{"formula": "Cl4Cs2I2Te", "sg": "I4/mmm, tetragonal", "case": "V_Te⁰, calculated in a cell of 36 atoms", "xc": "DD-r2SCANH", "calculated widest gap in the density of states around EF [eV]": 2.735, "calculated electronic gap between occupied and empty levels [eV]": 2.735, "net spin magnetisation per cell [μB]": 4, "max. atomic spin moment ms [μB]": 0.799}
{"formula": "Al2Cu5Ni", "sg": "P4/mmm, tetragonal", "case": "Al_Cu⁰ (next to 4 Al, 6 Cu and 2 Ni), calculated in a cell of 32 atoms", "xc": "HSE06", "density of states N(E) averaged over approximately EF ± 0.4 eV [states/eV per atom]": 0.244}
{"formula": "ordered Mg0.5Cd0.5Te", "sg": "Pmc2_1, orthorhombic", "case": "Bi_Mg, 1 in every 8 substituted", "xc": "WC", "net spin magnetisation per cell [μB]": 1, "max. atomic spin moment ms [μB]": 0.580}
{"formula": "linzhiite (iron disilicide)", "case": "vanadium-for-Si substitution, 1 in every 16 substituted", "xc": "r2SCAN+SOC", "substitutional energy [eV]": 0.95}
{"formula": "Ru2VZn", "sg": "P4/mmm, tetragonal", "case": "Vac_Zn⁰, 32-atom supercell, referenced to the pure elements", "xc": "MACE-MPA-0 (machine-learned potential)", "defect formation energy [eV]": 2.10}
{"formula": "Ga2In5Se2Te5", "sg": "P1, triclinic", "xc": "PBEsol", "cell length a [Å]": 4.195, "unit-cell edge length b [Å]": 4.195, "lattice parameter c [Å]": 24.24}
{"formula": "S4TeZr", "sg": "P2/m, monoclinic", "case": "two-dimensional crystal, 3-layer-thick film", "xc": "LDA", "remark": "doubtful", "hole conductivity effective mass (directional harmonic mean) [m0]": 0.149}
{"formula": "InGa2AlP4", "sg": "P3m1", "case": "neutral Ga vacancy (site 1 of 2), 32-atom cell", "xc": "HSE06", "remark": "doubtful: the moment doesn't fit the electron count, so bands are partly filled on this k-mesh", "calculated widest gap in the density of states around EF [eV]": 0.839, "calculated electronic gap between occupied and empty levels [eV]": 0.000, "net spin magnetisation per cell [μB]": 2, "max. atomic spin moment ms [μB]": 0.250}